4H-CSi (P6$_3$mc), P-Mg pair (P$_{\mathrm{C}}$–Mg$_{\mathrm{Si}}$), 4H polytype, charge 0, spin 1/2, on the quasi-cubic site of C and the quasi-cubic site of Si, about Cs symmetry, nucleus: C with 3 Si at 1.85 to 1.88 Å and 1 Mg at 2.13 Å, with the most spin
functional: PBEsol on HSE06 geometries
isotropic ¹³C hyperfine coupling a: 28.2 MHz
axial ¹³C hyperfine coupling b (A∥ = a + 2b): 34.6 MHz
net spin on the atom (in its Voronoi cell): 0.369 electrons

decomposition of adsorbed WOCl$_4$ to adsorbed WCl$_4$ and adsorbed O on silicon-terminated tetragonal WSi$_2$(112) with 14.5 extra silicon atoms preadsorbed per square nanometer, 1.24 nm² cell
functional: r2SCAN+rVV10//rev-vdW-DF2
remark: the same calculation in rev-vdW-DF2 missed its lab check on clean surfaces' barriers; the surface itself rearranges; the layer rearranges into a lower form than its reference; the barrier may be too high, as the path starts above the reactants' lowest state; the saddle has no imaginary mode on a rigid slab; the search may have missed a lower arrangement of the layer; further bonds break past the saddle
activation barrier from the adsorbed reactant: 0.57 eV